Computed values

According to hybrid DFT (HSE06), DyAsO4 (space group I41/amd) (remark: 4f levels left out) has a calculated energy gap of 6.27 eV.
According to r²SCAN+U, Cd1 Cl3 Fe1 O1 (space group P2/m) has a ρ of 2.87 g/cc and a ΔE vs. competing phases of 110 meV/atom.